Computed values

When HN(CH3)2 adsorbed on Si-terminated TiSi(210) (axes b < c < a) is calculated with detailed balance with unit sticking on r²SCAN+rVV10//rev-vdW-DF2 (remark: the same calculation in rev-vdW-DF2 missed its lab check on binding energies), the log₁₀ of the desorption rate coefficient in s⁻¹ at 200 °C is 2.0, the log₁₀ of the desorption rate coefficient in s⁻¹ at 300 °C is 4.6 and the log₁₀ of the desorption rate coefficient in s⁻¹ at 400 °C is 6.3.
When AlH2(N(CH3)2) adsorbed on Al-terminated γ-TiAl(110) is calculated with detailed balance with unit sticking on r²SCAN+rVV10//rev-vdW-DF2 (remark: the same calculation in rev-vdW-DF2 missed its lab check on binding energies; the slab's lower magnetic state isn't used), the log₁₀ of the desorption rate coefficient in s⁻¹ at 200 °C is -8.3, the log₁₀ of the desorption rate coefficient in s⁻¹ at 300 °C is -3.7 and the log₁₀ of the desorption rate coefficient in s⁻¹ at 400 °C is -0.6.
When the BHBr2/Mo(110) adsorption system is calculated with detailed balance with unit sticking on r²SCAN+rVV10//rev-vdW-DF2 (remark: the same calculation in rev-vdW-DF2 missed its lab check on binding energies; some starts fell apart, so it may be short-lived), the log₁₀ of the desorption rate coefficient in s⁻¹ at 200 °C is -14.8, the log₁₀ of the desorption rate coefficient in s⁻¹ at 300 °C is -9.3 and the log₁₀ of the desorption rate coefficient in s⁻¹ at 400 °C is -5.4.
We ran detailed balance with unit sticking on optB88-vdW//rev-vdW-DF2 on the BI3/Cu(111) adsorption system (remark: the same calculation in rev-vdW-DF2 missed its lab check on binding energies; some starts fell apart, so it may be short-lived) and found that its log₁₀ of the desorption rate coefficient in s⁻¹ at 200 °C is -2.6, its log₁₀ of the desorption rate coefficient in s⁻¹ at 300 °C is 0.6 and its log₁₀ of the desorption rate coefficient in s⁻¹ at 400 °C is 2.8.